hybrid DFT (HSE06) run on tetragonal BiOBr (remark: doubtful: it relaxed to a cell whose proportions differ from the given one's by over 8%) finished: theoretical smallest direct gap = 3.717 eV [expt.: smallest direct gap = 3.0 eV (293 K, optical absorption)]